Calculated properties

* amorphous In-Zn oxide (In:Zn = 2:1), O atom (bonded to 2 In and 2 Zn; 2.70 Å from the defect) at an O vacancy holding one H (charge +1; as H on metal; the missing O was bonded to 2 In and 2 Zn; nearest metals Zn at 2.2 Å, Zn at 2.3 Å, In at 2.3 Å, In at 2.6 Å and In at 3.0 Å): r²SCAN (remark: not checked against measurements; a learned potential made the glass; without the cell's charged background, about 0.2 eV higher per unit of positive charge; with the core hole its sign may differ) initial-state O 1s core-level binding energy shift relative to the O average in the defect-free film 0.34 eV, initial-state contribution to the O 1s binding energy shift, referenced to the same atom with no defect present 0.40 eV
* (-111) facet of monoclinic HfO2 with an added HBr loading of 0.8 per nm² on the formerly bare surface, recoil ejection of H from the surface, PKA: H with 1 H–O bond to the surface, depth from topmost atom: 0.39 Å, direction: outward normal, cell: 1.31 nm², temperature: 0 K: r2SCAN+rVV10 on r2SCAN geometries (remark: not checked against measurements) energy to remove a neutral H atom to infinity without relaxation 5.22 eV
* Mg adatom on a free-standing 1H-WSe2 monolayer with two neighbouring V_Se2 column vacancies, top and bottom Se missing in each: RPBE on r2SCAN+rVV10 geometries (remark: the same calculation in r2SCAN+rVV10 missed its lab check) binding energy at the most stable site, relative to the free atom (positive = bound) 1.24 eV, saddle-point energy for permeation relative to the free atom 0.49 eV, energy at the most stable site relative to an adatom on the pristine sheet -1.29 eV, energy difference between the penetration transition state and an adatom on the pristine sheet, positive if the transition state is higher 0.43 eV
* Y_i in amorphous ZrO2, EF at midgap: DD-PBE0 on r2SCAN geometries (remark: not checked against measurements; a learned potential made the glass) q of the most stable charge state 3 e
* Rh thermal ALD process CpRh(CO)2/NH3 on Rh(211), doses: 10 Pa for 2 s then 100 Pa for 10 s, with 5 s purges: a mean-field microkinetic model on optB88-vdW//rev-vdW-DF2 (worse than guessing on published processes) (remark: this model missed its lab check; every site acts as a step edge in the model; the precursor already loosens a ligand as it lands; the model has no sink for the precursor's carbon, so any that stays limits growth; no growth of Rh, with solid C favoured; that may be false, as this functional puts deposition too far uphill) net Rh gain per ALD cycle at a substrate temperature of 100 °C 0.00 atoms/nm²
* quartz (SiO2) (P3_221), Si-site Ag (Ag_Si), charge +1, spin 1, about C1 symmetry, nucleus: O with 1 Si at 1.63 Å and 1 Ag at 1.89 Å, 3.15 Å from the atom with the most spin: HSE06 (remark: a lower, rearranged state exists; may be spin-contaminated) smallest-magnitude principal value of the ¹⁷O hyperfine tensor 14.6 MHz, principal component of A(¹⁷O) with the second-largest magnitude 21.0 MHz, principal component of A(¹⁷O) with the largest absolute value -48.8 MHz, A_iso^core(¹⁷O) 16.0 MHz
* α-Al2O3(0001) slab with a fluorinated surface holding 10.2 F per nm², reaction Al* + F* + Hacnac(g) → Al(acnac)* + HF(g) (acnac = 4-iminopent-2-en-2-olate) at a top Al atom (originally bonded to 3 F and 3 O), 1.37 nm² supercell with the surface rebuilt: HSE06-D3(BJ)//r2SCAN+rVV10 (remark: not checked against measurements; the surface has many rebuilt forms, and lower ones may exist) ligand-uptake reaction energy -2.01 eV
* amorphous 1:2:1 indium-gallium-zinc oxide, O atom (bonded to 1 Ga and 2 Zn; 3.97 Å from the defect) at an O vacancy holding one H (charge -1; as H on metal; the missing O was bonded to 1 In, 1 Ga and 1 Zn; nearest metals Ga at 1.6 Å, Zn at 1.7 Å, In at 2.5 Å, Zn at 3.2 Å and Ga at 3.2 Å): HSE06 on r2SCAN geometries (remark: such values missed their lab check; a learned potential made the glass; metals trap two of the electrons, and in HSE06 such forms are almost never as stable as charge +1) ¹⁷O quadrupolar coupling constant C_Q 5.42 MHz